Calculations on diffusion of the pair of substitutional Ru and a vacancy on Rh sites along the Σ5 (310)[001] symmetric tilt grain boundary in CsCl-type RhAl with r²SCAN (remark: not checked against measurements) yield a segregation energy from the same defect in bulk RhAl (negative if bound) of -0.17 eV.